Within optB88-vdW//PBE0-D3(BJ), the gas-phase reaction cyclo[CH2CH2CHCHCHCHCHCH] → cyclo[CH2CHCHCHCHCHCHCH] + H is found to have a ΔHr(T = 298 K) of 228.2 kJ/mol.
Within RPBE//rev-vdW-DF2, TaI₂(ads) → TaI(ads) + I(ads) on Al₃Ta(110) (Al termination, C precoverage 9.3 nm⁻²) (1.4 nm² surface supercell) (remark: the surface itself rearranges; the layer rearranges into a lower form than its reference; a pose with a barely broken bond is lower; an adsorbed state may be short-lived; the layer has a lower arrangement that the search missed; counts from the reactant's rearranged layer; the top may be too high, as its layer is in a higher form than the reactant's; the search may have missed a lower arrangement of the layer; may include a further rebuilding of the surface) is found to have an Ea from the adsorbed reactant of 0.29 eV.
The reaction AlCl3* + PEt3(g) → AlCl3(PEt3)* at a top Al atom (originally bonded to 3 O) on bare α-Al2O3(0001) (1.37 nm² cell) was studied in ωB97M-V//r²SCAN+rVV10 (remark: not checked against measurements; a state may be metastable), where its reaction energy of ligand uptake equals 0.93 eV.
Within LAK on r²SCAN geometries, a Ga atom (bonded to 4 O at 1.80 to 1.85 Å) in In-Ga-Zn oxide (amorphous, 5:1:6 metal atomic ratio) (quenched structure 7, no defects) (remark: such values missed their lab check; a learned potential made the glass) is found to have a ⁷¹Ga NMR quadrupolar coupling parameter C_Q of -8.7 MHz.